{"formula": "ordered RuSe0.25S1.75", "sg": "Pm, No. 6", "xc": "DFT-r2SCAN", "net magnetization [μ_B/atom]": 0.00}
{"formula": "Na2MgSiS4", "sg": "I-42m", "xc": "r2SCAN+rVV10", "⟨γ⟩_Wulff [J/m^2]": 0.46, "relative area of the most exposed facet family in the Wulff construction [%]": 44, "flatness of the crystal's equilibrium form": 1, "elongation of the Wulff polyhedron": 2.25, "sphericity of the Wulff shape": 0.86, "5 nm particle formation energy [eV per atom]": -1.213}
{"formula": "Cu1 La1 Na2 Si5 Sr3 Zn4", "sg": "P63mc, No. 186", "xc": "r2SCAN+rVV10", "elongation of the Wulff polyhedron": 1, "flatness of the crystal's equilibrium form": 3.99, "relative area of the most exposed facet family in the Wulff construction [%]": 67, "⟨γ⟩_Wulff [J/m^2]": 0.56, "5 nm particle formation energy [eV per atom]": -0.299, "sphericity of the Wulff shape": 0.67}
{"formula": "lutetium dioxycarbonate (Lu2O2(CO3))", "sg": "C2/c, No. 15", "case": "(20-1) surface plane", "xc": "DFT-r2SCAN", "remark": "may be polar", "specific surface energy [J/m^2]": 1.21}
{"formula": "Ba2Zr6BCl17", "sg": "I4/m", "case": "neutral Cl vacancy, Cl-rich", "xc": "r2SCAN+rVV10", "formation energy E_f [eV]": 4.23}
{"formula": "Ba1 S4 Se3", "sg": "P3, No. 143", "xc": "r2SCAN+rVV10", "atomic volume [Å^3/atom]": 27.8}
{"formula": "Ni10O9", "sg": "R-3m", "case": "(0001) surface, slab: large", "xc": "DFT-r2SCAN", "energy of hydrogen adsorption with the regularized-restored SCAN (r²SCAN) functional [eV]": -0.96, "energy of sulfur adsorption with the regularized-restored SCAN (r²SCAN) functional [eV]": -2.64, "hydrogen adsorption energy minus sulfur adsorption energy with the r2SCAN meta-GGA functional [eV]": 1.67}
{"formula": "Ag1 Cu1 Hg1 S4 Sn1", "sg": "I-4, No. 82", "xc": "DFT-HSE06", "computed Eg (direct) [eV]": 0.75, "computed energy gap including spin-orbit interaction [eV]": 0.72}
{"formula": "F2 S2 Sr3", "sg": "I213, No. 199", "xc": "DFT-r2SCAN", "formation energy per atom [eV per atom]": -3.03}
{"formula": "Ca1 In15 O48 Si1 Y15", "sg": "P1, No. 1", "xc": "DFT-r2SCAN", "net magnetization [μ_B/atom]": 0.00}
{"formula": "Ca1 F6 Sr2", "sg": "P3112, No. 151", "xc": "r2SCAN+U, scaled to measurement", "Mn²⁺ emission energy (r2SCAN+U) [eV]": 2.38}
{"formula": "Sr14Ti15SnO45", "sg": "P4", "case": "no spin", "xc": "DFT-HSE06", "ρ_calc [g/cm³]": 5.16}